Task: estimate the r²SCAN result for La₃Mn₂Sn₇ (Cmmm).
Answer: orbital-resolved DOS at EF for La 5d (eV⁻¹ per La atom) 0.42, orbital-resolved DOS at EF for La 4f (eV⁻¹ per La atom) 0.12, orbital-resolved DOS at EF for Mn 3d (eV⁻¹ per Mn atom) 0.54, orbital-resolved DOS at EF for Sn 5s (eV⁻¹ per Sn atom) 0.046 and orbital-resolved DOS at EF for Sn 5p (eV⁻¹ per Sn atom) 0.27

Task: estimate the r²SCAN result for Zr₂NiAl (P2₁/m).
Answer: orbital-resolved DOS at EF for Zr 4d (eV⁻¹ per Zr atom) 0.95, orbital-resolved DOS at EF for Ni 3d (eV⁻¹ per Ni atom) 0.45 and orbital-resolved DOS at EF for Al 3p (eV⁻¹ per Al atom) 0.20

Q: What does r²SCAN give for SrPtIn (P2₁/m)?
A: The orbital-resolved DOS at EF for Sr 4d (eV⁻¹ per Sr atom) is 0.42, the orbital-resolved DOS at EF for Pt 5d (eV⁻¹ per Pt atom) is 0.24, the orbital-resolved DOS at EF for In 5s (eV⁻¹ per In atom) is 0.063 and the orbital-resolved DOS at EF for In 5p (eV⁻¹ per In atom) is 0.72.

Q: What does r²SCAN give for CaPd2Si3 (C2/m)?
A: The orbital-resolved DOS at EF for Ca 3d (eV⁻¹ per Ca atom) is 0.23, the orbital-resolved DOS at EF for Pd 4d (eV⁻¹ per Pd atom) is 0.19 and the orbital-resolved DOS at EF for Si 3p (eV⁻¹ per Si atom) is 0.26.

Q: What does r²SCAN+rVV10 give for Ni₂SbSe₃ (R-3m)?
A: The orbital-resolved DOS at EF for Ni 3d (eV⁻¹ per Ni atom) is 0.44, the orbital-resolved DOS at EF for Sb 5s (eV⁻¹ per Sb atom) is 0.020, the orbital-resolved DOS at EF for Sb 5p (eV⁻¹ per Sb atom) is 0.63 and the orbital-resolved DOS at EF for Se 4p (eV⁻¹ per Se atom) is 0.35.

Q: What does r²SCAN give for TiTaW₁₄ (Cmmm)?
A: The orbital-resolved DOS at EF for Ti 3d (eV⁻¹ per Ti atom) is 0.36, the orbital-resolved DOS at EF for Ta 5d (eV⁻¹ per Ta atom) is 0.22 and the orbital-resolved DOS at EF for W 5d (eV⁻¹ per W atom) is 0.26.

Q: What does r²SCAN+rVV10 give for PdTe₂ (palladium ditelluride) (Cmce)?
A: The orbital-resolved DOS at EF for Pd 4d (eV⁻¹ per Pd atom) is 0.30, the orbital-resolved DOS at EF for Te 5s (eV⁻¹ per Te atom) is 0.029 and the orbital-resolved DOS at EF for Te 5p (eV⁻¹ per Te atom) is 0.47.

Q: What does r²SCAN give for MnRh₅ (Amm2)?
A: The orbital-resolved DOS at EF for Mn 3d (eV⁻¹ per Mn atom) is 0.61 and the orbital-resolved DOS at EF for Rh 4d (eV⁻¹ per Rh atom) is 1.45.